{"formula": "Pt3Al", "sg": "Pm-3m", "xc": "r2SCAN", "total DOS at the Fermi energy calculated with SOC [per eV per atom]": 0.66, "cohesive energy with SOC [eV per atom]": 5.45}